We ran GGA-PBEsol on fluorite strontium difluoride (Fm-3m) and found that its calculated largest energy gap near the Fermi level is 7.123 eV and its calculated E<sub>gap</sub> (HOMO-LUMO) is 7.123 eV.
We ran HSE06 hybrid DFT on Ga<sub>4</sub>NP<sub>3</sub> (P-4m2) and found that its calculated largest energy gap near the Fermi level is 1.351 eV and its calculated E<sub>gap</sub> (HOMO-LUMO) is 1.351 eV.
We ran HSE06@PBE on ReMo₂TaS₈ (Pmm2, orthorhombic) and found that its calculated largest energy gap near the Fermi level is 1.125 eV and its calculated E<sub>gap</sub> (HOMO-LUMO) is 1.125 eV.
We ran GGA-PBE on Hf substituting for Nb in Li2NbAsO6 (R3) (1 in 4) and found that its calculated largest energy gap near the Fermi level is 2.840 eV and its calculated E<sub>gap</sub> (HOMO-LUMO) is 0.000 eV.
We ran GGA-PBEsol on a neutral zirconium vacancy in zinc zirconate (R3c) (supercell size: 40 atoms) and found that its calculated largest energy gap near the Fermi level is 3.378 eV and its calculated E<sub>gap</sub> (HOMO-LUMO) is 0.000 eV.
When InN<sub>2</sub>Sc (R-3m) (biaxially strained by +1.2% in the (0001) plane ({111} in cubic notation)) is calculated with r2SCAN meta-GGA, the calculated largest energy gap near the Fermi level is 2.373 eV and the calculated E<sub>gap</sub> (HOMO-LUMO) is 2.373 eV.
When a substitutional strontium impurity at the scandium site (site 1 of 2) in AlInN<sub>4</sub>Sc<sub>2</sub> (P2/m) (at a (001) biaxial strain of -0.5% (ordered structure's axes), site fraction 1/8) is calculated with DFT-LDA, the calculated largest energy gap near the Fermi level is 0.935 eV and the calculated E<sub>gap</sub> (HOMO-LUMO) is 0.000 eV.
When a substitutional silver impurity at the silicon site (6-fold site) in O<sub>8</sub>Si<sub>3</sub>Sn (Immm) (on 1 of 12 sublattice sites) is calculated with r2SCAN meta-GGA, the calculated largest energy gap near the Fermi level is 3.309 eV and the calculated E<sub>gap</sub> (HOMO-LUMO) is 0.379 eV.